Formula; Space group; Theory; Result
InOCl; Pmmn; r²SCAN+rVV10; "field gradient Vzz (In) -5.95 ×10²¹ V/m²; field gradient's asymmetry (In) 0.85; quadrupole coupling size (In) 111 MHz; highest NQR line (In) 17.4 MHz; field gradient Vzz (O) 3.05 ×10²¹ V/m²; field gradient's asymmetry (O) 0.28"
C20H15AuN2Sn; C2/c; r²SCAN+rVV10; "field gradient Vzz (N) -5.58 ×10²¹ V/m²; field gradient's asymmetry (N) 0.04; quadrupole coupling size (N) 2.76 MHz; highest NQR line (N) 2.10 MHz; field gradient Vzz (Sn) 52.0 ×10²¹ V/m²; field gradient's asymmetry (Sn) 0.00"
La2Au3ZnAl4; P-4m2; DFT (r2SCAN); "field gradient Vzz (La) 6.84 ×10²¹ V/m²; field gradient's asymmetry (La) 0.24; quadrupole coupling size (La) 34.1 MHz; highest NQR line (La) 7.26 MHz; field gradient Vzz (Zn) -4.95 ×10²¹ V/m²; field gradient's asymmetry (Zn) 0.00"
ZnPtIrO6; P-31c; DFT (r2SCAN); "field gradient Vzz (Zn) 0.75 ×10²¹ V/m²; field gradient's asymmetry (Zn) 0.55; quadrupole coupling size (Zn) 2.22 MHz; highest NQR line (Zn) 0.633 MHz; field gradient Vzz (O) -9.95 ×10²¹ V/m²; field gradient's asymmetry (O) 0.40"